Calculated properties

tetragonal nickel germanide NiGe (P4/nmm), (0 0 1)-oriented surface, 19.2 Å film
functional: DFT-PBEsol
work function: 4.69 eV

cubic strontium nickel silicide SrNiSi (P2_13), (1 1 0)-oriented surface, 8.8 Å film
functional: DFT (LDA)
work function: 1.85 eV

tetragonal Ag-Sn compound AgSn4 (P4/nbm), (1 0 1)-oriented surface, 4.4 Å film
functional: DFT-PBEsol
work function: 4.26 eV

tetragonal Ca-Pt-Cu-Ga compound CaPtCuGa2 (I-4m2), (1 0 0)-oriented surface, 4.1 Å film
functional: DFT-PBEsol
work function: 3.82 eV

trigonal lanthanum gold arsenide LaAuAs (P3m1), (11-20)-oriented surface, 6.6 Å film
functional: DFT-PBEsol
work function: 3.65 eV

orthorhombic cesium gallium phosphide CsGaP (Immm), (1 0 0)-oriented surface, 5.8 Å film
functional: DFT-r2SCAN
remark: doubtful: the run may have ended in a false, metastable or unconverged electronic or spin state
work function: 3.07 eV

monoclinic Pt3Se7TaTe (Pm), ultrathin sheet, 1 layer
functional: vdW-DF3-opt2
remark: doubtful
work function: 4.85 eV

Ag-Sn compound Ag5Sn, (010)-cut slab, about 9 Å thick ({110} on the underlying cubic axes), with In for the outermost Ag
functional: DFT-HSE06
work function: 3.84 eV

Ti4In2C (I41/amd), (001) surface, 6.4 Å film
functional: BLYP
remark: doubtful: the run may have ended in a false, metastable or unconverged electronic or spin state
work function: 3.78 eV

SeSn2Te2, Br_Se in a sheet, 1 in 7
functional: DFT-PBEsol
work function: 4.82 eV

tantalum molybdenum selenide TaMoSe4, ultrathin sheet
functional: MS0
work function: 5.57 eV

orthorhombic Fe-Ir compound Fe5Ir (Cmmm), (1 0 0)-oriented surface, 8.1 Å film
functional: DFT-r2SCAN
work function: 4.90 eV

hexagonal As2Hf4PSb (P-6m2), (11-20)-oriented surface, 9.4 Å film
functional: r2SCAN+rVV10
work function: 4.08 eV

cubic rhodium indium selenide Rh4InSe8 (F-43m), (0 0 1)-oriented surface, 5.3 Å film
functional: DFT-HSE06
work function: 5.34 eV

tetragonal barium platinum silicide BaPt4Si4 (I4/m), (1 0 0)-oriented surface, 4.2 Å film
functional: r2SCAN+SOC
work function: 4.57 eV

tetragonal Cu-Al compound CuAl6 (I4/mmm), (0 0 1)-oriented surface, 13.4 Å film
functional: DFT-PBEsol
work function: 4.35 eV